cubic molybdenum (space group Im-3m, no. 229), substitutional-interstitial Cu-B pair (Cu on the Mo site), 108-site supercell, 1.87 Å apart, sharing no host neighbours, B beside 5 Mo by r²SCAN (remark: not checked against measurements; the interaction reaches far, so further shells and periodic images may matter) -> pair binding energy (positive when binding is favorable) 1.052 eV
hexagonal ruthenium metal (space group P6_3/mmc, no. 194), substitutional-interstitial Ni-O pair (Ni on the Ru site), 96-site supercell, 1.75 Å apart, sharing no host neighbours, O beside 3 Ru by PBEsol on rescaled r2SCAN geometries (remark: not checked against measurements) -> pair binding energy (positive when binding is favorable) 0.731 eV